Relaxed structures from a DFT study of interstitial Be at the Ga core of the 30° Shockley partial in GaSb (F-43m)

They can include metastable forms and reference structures, such as a clean host or a free molecule. Learned potentials proposed many of the starting structures, and made any amorphous part.

The defect in the dipole's cell (BeGa288Sb288, charge +2), relaxed in r2SCAN:
577
Lattice="23.1983 -21.2788 1.0439 21.9976 21.2788 -0.9209 0 0 17.3492" pbc="T T T"
Sb 13.515 10.177 -0.384
Ga 16.038 11.053 -0.251
Ga 31.072 11.064 -0.316
Sb 18.602 6.638 -0.196
Sb 26.123 6.628 -0.16
Ga 21.11 7.514 -0.161
Ga 28.613 7.514 -0.215
Sb 21.082 10.169 -0.177
Sb 28.587 10.162 -0.224
Ga 23.587 11.05 -0.17
Sb 16.066 13.721 -0.225
Ga 26.089 14.591 -0.165
Sb 23.702 3.086 -0.073
Ga 18.669 3.985 -0.123
Ga 26.189 3.977 -0.097
Sb 23.59 13.706 -0.135
Ga 18.59 14.595 -0.148
Sb 26.118 17.246 -0.087
Sb 18.656 17.255 -0.061
Ga 21.179 18.155 -0.032
Ga 23.834 0.434 0.053
Ga 16.461 0.45 0.061
Sb 14.018 -0.482 0.152
Ga 14.037 -3.143 0.305
Ga 29.054 -3.109 0.283
Sb 31.689 -7.511 0.444
Ga 11.608 -6.824 0.5
Ga 34.207 -6.585 0.55
Sb 11.627 -4.212 0.509
Sb 34.231 -3.897 0.466
Sb 9.078 -7.583 0.639
Ga 6.606 -3.129 0.771
Ga 36.772 -3.043 0.928
Sb 6.647 -0.452 0.929
Ga 4.212 0.483 1.039
Sb 44.584 -0.456 1.172
Ga 42.111 0.458 1.243
Sb 4.567 3.122 1.303
Sb 36.919 -0.39 1.401
Ga 7.123 3.987 1.375
Sb 7.179 6.648 1.48
Ga 37.312 4.083 1.628
Sb 37.356 6.714 1.662
Ga 9.716 7.495 1.695
Sb 12.36 3.044 1.834
Sb 34.832 3.231 1.839
Ga 32.345 7.578 1.811
Sb 32.339 10.214 1.828
Ga 12.254 11.086 1.759
Sb 14.81 6.633 1.866
Sb 29.875 6.647 1.946
Sb 17.309 10.176 1.931
Sb 10.364 -0.673 2.004
Ga 14.866 3.974 1.952
Ga 29.917 3.997 2.034
Sb 22.368 6.628 2.018
Ga 17.327 7.516 1.957
Ga 24.866 7.511 2.009
Sb 24.837 10.163 1.995
Ga 27.333 11.044 1.953
Ga 19.824 11.052 1.989
Sb 19.84 13.711 2.023
Sb 27.328 13.694 1.985
Ga 22.35 14.596 2.045
Sb 19.939 3.093 2.07
Sb 27.444 3.09 2.078
Ga 22.437 3.976 2.082
Sb 22.401 17.253 2.129
Ga 24.908 18.152 2.11
Sb 25.114 -0.457 2.225
Sb 32.51 -0.441 2.166
Ga 20.098 0.445 2.243
Ga 27.595 0.44 2.197
Ga 22.775 -17.259 2.346
Sb 17.611 -0.448 2.29
Ga 12.735 0.437 2.265
Sb 20.268 -18.16 2.382
Sb 22.835 -14.606 2.429
Ga 25.348 -13.723 2.442
Ga 22.83 -6.64 2.444
Sb 22.766 -3.987 2.375
Ga 17.755 -3.1 2.397
Ga 25.266 -3.108 2.383
Ga 17.854 -13.693 2.496
Sb 25.368 -11.066 2.475
Sb 17.855 -11.048 2.521
Ga 20.355 -10.17 2.474
Ga 27.884 -10.19 2.524
Sb 20.328 -7.519 2.458
Sb 27.873 -7.531 2.499
Ga 15.315 -6.656 2.536
Sb 15.273 -4.004 2.483
Sb 30.345 -3.987 2.492
Ga 32.851 -3.065 2.55
Ga 30.388 -6.648 2.584
Ga 10.335 -3.262 2.615
Sb 32.94 -11.103 2.69
Ga 12.848 -10.211 2.662
Sb 12.834 -7.572 2.693
Sb 35.477 -7.511 2.75
Ga 34.797 0.717 2.663
Ga 7.822 -6.71 2.823
Sb 7.839 -4.069 2.885
Ga 38.007 -6.66 2.978
Ga 8.104 0.451 2.994
Sb 38.068 -3.995 3.063
Ga 40.615 -3.127 3.162
Sb 3.052 -0.459 3.211
Ga 0.584 0.46 3.272
Sb 40.883 -0.471 3.392
Ga 38.424 0.409 3.486
Sb 8.43 3.066 3.531
Sb 38.542 3.097 3.724
Ga 36.108 7.58 3.847
Ga 10.998 3.88 3.926
Sb 10.993 6.57 3.896
Ga 33.61 4.188 3.992
Sb 33.588 6.792 3.982
Ga 13.513 7.494 4.008
Sb 13.516 10.173 3.954
Ga 31.084 11.071 4.018
Sb 18.596 6.633 4.144
Ga 28.618 7.532 4.118
Sb 28.592 10.179 4.112
Ga 16.038 11.052 4.088
Sb 16.063 13.718 4.113
Sb 16.151 3.091 4.165
Sb 31.2 3.098 4.169
Ga 18.665 3.976 4.22
Ga 26.187 3.981 4.238
Sb 26.13 6.633 4.176
Ga 21.106 7.512 4.18
Sb 21.083 10.168 4.161
Ga 23.59 11.052 4.169
Sb 23.6 13.71 4.203
Ga 18.585 14.59 4.196
Ga 26.104 14.597 4.173
Sb 26.153 17.256 4.249
Ga 31.26 0.419 4.337
Sb 23.702 3.089 4.263
Sb 18.645 17.249 4.285
Ga 21.164 18.15 4.313
Sb 28.798 -0.457 4.407
Sb 21.385 -0.449 4.403
Ga 16.298 0.447 4.431
Ga 23.865 0.44 4.383
Sb 24.004 -18.158 4.506
Ga 26.527 -17.259 4.524
Ga 21.508 -3.101 4.534
Sb 13.795 -0.474 4.546
Ga 19.027 -17.257 4.566
Sb 19.088 -14.603 4.642
Sb 26.597 -14.604 4.614
Ga 21.59 -13.716 4.606
Sb 21.601 -11.061 4.639
Ga 24.108 -10.181 4.639
Sb 24.087 -7.526 4.622
Ga 19.077 -6.639 4.628
Sb 19.017 -3.988 4.565
Sb 26.536 -3.998 4.575
Ga 14.011 -3.123 4.646
Ga 29.038 -3.104 4.619
Ga 29.121 -13.727 4.682
Sb 29.155 -11.063 4.706
Ga 16.608 -10.171 4.701
Sb 16.584 -7.525 4.691
Ga 26.596 -6.653 4.652
Sb 14.12 -11.071 4.796
Ga 31.681 -10.187 4.831
Sb 31.694 -7.508 4.776
Ga 11.546 -6.644 4.848
Sb 34.244 -3.887 4.777
Ga 34.214 -6.577 4.875
Sb 11.523 -3.976 4.862
Sb 9.069 -7.564 4.977
Ga 6.667 -3.146 5.105
Ga 36.814 -3.089 5.232
Sb 6.907 -0.479 5.212
Ga 34.887 0.711 5.189
Ga 4.406 0.453 5.339
Sb 44.529 -0.461 5.539
Ga 42.067 0.459 5.602
Sb 4.593 3.11 5.632
Sb 37.174 -0.463 5.66
Ga 7.137 3.978 5.695
Sb 7.189 6.642 5.806
Ga 37.346 4.083 5.9
Sb 37.368 6.715 5.985
Ga 9.722 7.493 6.026
Sb 34.879 3.214 6.069
Ga 12.253 11.088 6.093
Sb 12.32 3.025 6.19
Sb 14.797 6.617 6.209
Ga 32.331 7.61 6.165
Sb 32.334 10.237 6.183
Ga 14.846 3.951 6.297
Ga 29.916 4.003 6.302
Sb 29.87 6.654 6.28
Ga 17.317 7.507 6.297
Ga 24.871 7.509 6.346
Sb 17.305 10.169 6.269
Sb 24.838 10.16 6.334
Ga 19.822 11.047 6.327
Ga 27.334 11.039 6.295
Sb 27.323 13.687 6.331
Sb 32.742 -0.379 6.431
Sb 19.946 3.094 6.409
Sb 27.443 3.094 6.413
Ga 22.444 3.976 6.423
Sb 22.373 6.628 6.355
Sb 19.841 13.706 6.361
Ga 22.352 14.596 6.38
Ga 24.915 18.159 6.437
Sb 22.407 17.254 6.461
Sb 17.647 -0.452 6.566
Sb 25.084 -0.458 6.585
Ga 20.127 0.446 6.55
Ga 27.553 0.443 6.552
Sb 20.258 -18.158 6.713
Ga 22.766 -17.256 6.686
Sb 22.764 -3.987 6.719
Ga 17.758 -3.103 6.723
Ga 25.263 -3.109 6.723
Sb 22.833 -14.603 6.767
Ga 17.863 -13.69 6.822
Ga 25.344 -13.714 6.781
Sb 25.37 -11.057 6.812
Ga 20.357 -10.168 6.814
Sb 20.327 -7.517 6.802
Sb 27.884 -7.519 6.834
Ga 22.828 -6.64 6.785
Sb 15.277 -4.006 6.803
Sb 30.368 -3.964 6.814
Ga 12.569 0.421 6.765
Sb 17.858 -11.045 6.86
Ga 27.888 -10.181 6.862
Ga 15.322 -6.657 6.862
Ga 30.402 -6.632 6.913
Ga 32.877 -3.021 6.851
Sb 32.941 -11.105 7.025
Ga 12.848 -10.209 6.961
Sb 12.839 -7.573 6.959
Sb 35.472 -7.51 7.082
Ga 10.306 -3.258 7.141
Ga 7.819 -6.727 7.177
Ga 38.005 -6.671 7.322
Sb 7.817 -4.087 7.263
Sb 38.06 -4.007 7.408
Ga 40.602 -3.128 7.507
Sb 3.093 -0.45 7.485
Ga 7.935 0.477 7.499
Ga 0.615 0.46 7.57
Sb 10.289 -0.667 7.753
Sb 40.83 -0.465 7.763
Ga 38.384 0.495 7.835
Sb 8.393 3.089 7.888
Sb 38.536 3.147 8.047
Ga 33.589 4.095 8.222
Sb 10.983 6.579 8.238
Ga 36.114 7.589 8.168
Ga 10.976 3.893 8.275
Sb 33.615 6.727 8.291
Ga 13.507 7.498 8.347
Sb 13.514 10.177 8.291
Ga 16.038 11.051 8.428
Ga 31.075 11.061 8.375
Ga 31.345 0.492 8.53
Sb 16.168 3.087 8.5
Sb 31.161 3.135 8.485
Sb 18.602 6.639 8.48
Sb 26.126 6.628 8.519
Ga 21.11 7.515 8.516
Ga 28.616 7.514 8.46
Sb 21.083 10.169 8.5
Sb 28.589 10.162 8.454
Ga 23.588 11.05 8.506
Sb 16.066 13.718 8.455
Sb 23.59 13.706 8.542
Ga 18.589 14.593 8.532
Ga 26.09 14.591 8.513
Sb 23.708 3.086 8.607
Ga 18.669 3.986 8.553
Ga 26.197 3.977 8.58
Sb 26.118 17.245 8.59
Sb 18.654 17.254 8.62
Ga 21.178 18.155 8.649
Sb 28.879 -0.453 8.696
Ga 23.843 0.435 8.747
Ga 16.46 0.45 8.738
Sb 24.008 -18.159 8.837
Sb 14.017 -0.482 8.827
Sb 21.351 -0.447 8.76
Ga 19.041 -17.251 8.903
Ga 26.532 -17.263 8.852
Sb 26.6 -14.607 8.943
Ga 21.592 -13.713 8.945
Sb 19.006 -3.983 8.905
Sb 26.55 -3.988 8.91
Ga 21.5 -3.098 8.875
Ga 29.059 -3.104 8.944
Sb 19.088 -14.598 8.977
Ga 29.127 -13.739 9.013
Sb 21.606 -11.059 8.977
Sb 29.155 -11.071 9.041
Ga 16.599 -10.172 9.037
Ga 24.113 -10.177 8.978
Sb 16.57 -7.523 9.032
Sb 24.096 -7.521 8.959
Ga 19.066 -6.636 8.968
Ga 26.607 -6.645 8.986
Ga 14.036 -3.143 8.981
Sb 14.099 -11.047 9.131
Sb 31.688 -7.512 9.111
Sb 34.217 -3.899 9.1
Ga 31.679 -10.192 9.166
Ga 11.609 -6.824 9.178
Ga 34.207 -6.591 9.212
Sb 11.627 -4.212 9.186
Sb 9.08 -7.585 9.322
Ga 6.607 -3.13 9.448
Ga 36.768 -3.121 9.567
Sb 6.646 -0.453 9.609
Ga 4.211 0.481 9.721
Sb 44.573 -0.456 9.868
Ga 42.095 0.454 9.934
Sb 37.071 -0.459 9.961
Sb 4.566 3.121 9.98
Ga 7.123 3.987 10.051
Ga 37.357 4.083 10.245
Sb 7.179 6.648 10.156
Sb 37.364 6.716 10.317
Ga 34.792 0.715 10.404
Sb 34.835 3.326 10.428
Ga 9.715 7.494 10.37
Ga 12.252 11.086 10.433
Sb 12.359 3.044 10.508
Sb 14.809 6.634 10.54
Ga 32.363 7.553 10.495
Sb 32.347 10.195 10.517
Ga 14.865 3.975 10.627
Sb 29.884 6.647 10.623
Ga 17.326 7.517 10.633
Sb 17.308 10.176 10.609
Ga 27.334 11.043 10.63
Sb 10.364 -0.673 10.679
Sb 19.939 3.093 10.746
Ga 29.936 3.998 10.677
Sb 22.369 6.628 10.694
Ga 24.867 7.511 10.685
Sb 24.837 10.162 10.671
Ga 19.823 11.052 10.665
Sb 19.838 13.711 10.702
Sb 27.329 13.692 10.661
Ga 22.349 14.596 10.721
Sb 32.493 -0.467 10.791
Sb 27.463 3.089 10.756
Ga 22.439 3.975 10.759
Sb 22.4 17.253 10.808
Ga 24.908 18.153 10.787
Sb 25.156 -0.451 10.911
Ga 12.733 0.437 10.94
Ga 20.096 0.445 10.922
Ga 27.654 0.44 10.88
Ga 22.773 -17.26 11.023
Sb 17.61 -0.449 10.967
Sb 20.263 -18.161 11.051
Sb 22.834 -14.606 11.103
Ga 25.348 -13.722 11.117
Sb 25.369 -11.064 11.149
Ga 20.358 -10.168 11.147
Sb 20.333 -7.517 11.133
Ga 22.835 -6.636 11.119
Sb 22.775 -3.982 11.051
Ga 17.754 -3.101 11.073
Ga 25.278 -3.104 11.06
Ga 17.864 -13.693 11.16
Sb 17.858 -11.047 11.193
Ga 27.886 -10.188 11.198
Sb 27.877 -7.526 11.172
Ga 15.315 -6.658 11.212
Sb 15.273 -4.005 11.159
Sb 30.35 -3.982 11.159
Ga 32.873 -3.099 11.212
Ga 12.85 -10.214 11.336
Ga 30.394 -6.649 11.254
Ga 10.335 -3.261 11.291
Sb 32.938 -11.103 11.365
Sb 12.835 -7.575 11.37
Sb 35.47 -7.509 11.422
Ga 7.823 -6.711 11.504
Sb 7.84 -4.07 11.563
Ga 38.001 -6.664 11.658
Sb 38.052 -3.992 11.745
Ga 8.107 0.452 11.668
Ga 40.601 -3.13 11.838
Sb 3.045 -0.458 11.894
Ga 0.575 0.46 11.959
Sb 40.818 -0.464 12.086
Ga 38.349 0.457 12.196
Sb 8.432 3.067 12.206
Sb 38.525 3.128 12.397
Ga 36.125 7.566 12.516
Ga 10.998 3.881 12.601
Sb 10.993 6.572 12.571
Sb 13.514 10.176 12.629
Ga 33.619 4.11 12.695
Sb 33.619 6.734 12.669
Ga 13.513 7.496 12.683
Ga 31.088 11.061 12.699
Sb 16.15 3.09 12.839
Sb 18.595 6.631 12.818
Ga 28.621 7.527 12.794
Sb 21.083 10.168 12.836
Sb 28.594 10.174 12.788
Ga 16.035 11.057 12.765
Ga 23.589 11.052 12.843
Sb 16.056 13.726 12.795
Ga 26.104 14.597 12.847
Ga 34.998 0.85 12.897
Sb 23.708 3.088 12.936
Sb 31.194 3.107 12.855
Ga 18.663 3.976 12.893
Ga 26.194 3.979 12.912
Sb 26.132 6.631 12.85
Ga 21.105 7.511 12.854
Sb 23.601 13.709 12.877
Ga 18.581 14.595 12.871
Sb 26.155 17.255 12.924
Ga 31.379 0.457 13.045
Sb 18.635 17.256 12.964
Ga 21.157 18.152 12.988
Sb 28.894 -0.453 13.098
Sb 21.393 -0.45 13.076
Ga 16.293 0.446 13.105
Ga 23.877 0.439 13.056
Sb 24.001 -18.158 13.183
Ga 19.038 -17.258 13.239
Ga 26.524 -17.259 13.2
Sb 19.019 -3.99 13.239
Ga 21.509 -3.101 13.208
Sb 13.792 -0.476 13.221
Sb 19.082 -14.603 13.316
Sb 26.595 -14.603 13.289
Ga 21.589 -13.716 13.281
Sb 21.601 -11.06 13.314
Ga 24.11 -10.178 13.314
Sb 24.094 -7.521 13.297
Ga 19.077 -6.642 13.303
Ga 26.606 -6.647 13.328
Sb 26.553 -3.989 13.251
Ga 14.01 -3.124 13.321
Ga 29.064 -3.106 13.302
Ga 29.12 -13.728 13.357
Sb 29.154 -11.063 13.381
Ga 16.609 -10.178 13.375
Sb 16.583 -7.531 13.365
Sb 14.12 -11.082 13.468
Ga 31.679 -10.189 13.506
Sb 31.688 -7.51 13.452
Ga 11.546 -6.648 13.523
Sb 11.522 -3.979 13.537
Sb 34.217 -3.899 13.469
Ga 34.208 -6.594 13.555
Sb 9.071 -7.572 13.654
Ga 6.667 -3.143 13.779
Ga 36.771 -3.111 13.916
Sb 6.912 -0.477 13.885
Ga 4.412 0.454 14.011
Sb 44.494 -0.457 14.218
Ga 42.019 0.462 14.299
Sb 4.595 3.111 14.306
Sb 37.059 -0.454 14.412
Ga 7.138 3.98 14.369
Sb 7.19 6.644 14.48
Ga 37.355 4.074 14.603
Sb 37.357 6.706 14.67
Ga 9.723 7.495 14.701
Sb 34.899 3.122 14.844
Ga 32.348 7.573 14.85
Ga 12.253 11.089 14.77
Sb 12.321 3.025 14.865
Sb 14.797 6.618 14.883
Sb 17.305 10.169 14.942
Sb 32.341 10.208 14.855
Ga 14.846 3.951 14.971
Ga 29.912 4.001 15.008
Sb 22.371 6.627 15.028
Sb 29.873 6.649 14.956
Ga 17.316 7.507 14.97
Ga 24.869 7.509 15.018
Sb 24.836 10.16 15.007
Ga 19.821 11.048 15
Ga 27.333 11.038 14.968
Sb 19.841 13.707 15.032
Sb 27.323 13.686 15.004
Sb 19.945 3.093 15.08
Sb 27.442 3.089 15.088
Ga 22.442 3.975 15.093
Ga 22.352 14.596 15.052
Sb 22.408 17.254 15.132
Ga 24.915 18.159 15.108
Sb 17.644 -0.454 15.237
Sb 32.803 -0.367 15.241
Ga 20.123 0.444 15.217
Ga 27.584 0.437 15.226
Be 34.971 0.685 15.183
Sb 25.105 -0.459 15.251
Sb 20.248 -18.157 15.397
Ga 22.762 -17.256 15.361
Sb 22.829 -14.602 15.443
Sb 22.766 -3.988 15.392
Ga 17.756 -3.105 15.396
Ga 25.267 -3.11 15.397
Ga 12.569 0.421 15.44
Ga 17.859 -13.702 15.503
Ga 25.342 -13.712 15.456
Sb 17.853 -11.054 15.536
Sb 25.371 -11.055 15.487
Ga 20.354 -10.173 15.489
Ga 27.89 -10.177 15.538
Sb 20.326 -7.521 15.476
Sb 27.889 -7.514 15.512
Ga 15.321 -6.662 15.536
Ga 22.828 -6.642 15.459
Sb 15.276 -4.01 15.477
Sb 30.382 -3.956 15.505
Ga 12.849 -10.219 15.636
Sb 12.838 -7.581 15.633
Ga 30.409 -6.627 15.596
Ga 32.901 -3.033 15.581
Sb 32.941 -11.103 15.701
Sb 35.467 -7.508 15.765
Ga 7.817 -6.723 15.847
Ga 10.306 -3.258 15.815
Sb 7.817 -4.085 15.935
Ga 37.995 -6.652 16.001
Sb 38.037 -3.979 16.106
Ga 40.585 -3.123 16.185
Sb 3.094 -0.449 16.15
Ga 0.618 0.461 16.231
Ga 7.938 0.48 16.171
Sb 10.29 -0.666 16.427
Sb 40.759 -0.456 16.456
Sb 8.394 3.09 16.562
Ga 38.3 0.534 16.661
Sb 38.528 3.179 16.771
Ga 10.978 3.893 16.95
Sb 10.984 6.579 16.913
Ga 36.11 7.58 16.863
Ga 33.577 4.051 17.041
Sb 33.619 6.694 16.982
Ga 13.508 7.498 17.021
Sb 16.169 3.087 17.174
Sb 31.138 3.12 17.184
Ga 31.323 0.479 17.315
Sb 28.863 -0.461 17.392
Sb 21.344 -0.449 17.423
Sb 24.009 -18.158 17.509
Ga 26.533 -17.261 17.524
Ga 21.496 -3.1 17.546
Ga 19.043 -17.245 17.591
Sb 26.6 -14.606 17.616
Ga 21.59 -13.712 17.622
Sb 24.094 -7.523 17.634
Ga 19.063 -6.639 17.642
Sb 19.003 -3.985 17.578
Sb 26.546 -3.992 17.586
Sb 19.085 -14.594 17.661
Ga 29.127 -13.738 17.687
Sb 21.605 -11.059 17.652
Sb 29.156 -11.07 17.716
Ga 16.595 -10.177 17.714
Ga 24.112 -10.178 17.653
Sb 16.567 -7.528 17.706
Ga 26.604 -6.648 17.663
Sb 14.095 -11.054 17.808
Ga 31.679 -10.19 17.842
